DFT results

crystal, system, theory, remark, distance from the attacked Si to the molecule's N [Å]
Si-rich a-SiN:H with 13 at.% H (Si₅₂N₅₆H₁₆ model), "reaction Si-H + NH3 → Si-NH2 + H2 of one molecule with one Si-H bond, at one 1.49 Å bond picked for a low transition state, with the attacked Si bonded to 2 H and 2 N, and the leaving H to 1 Si, in the product", r2SCAN+rVV10, the glass is a bond-switching model, 1.70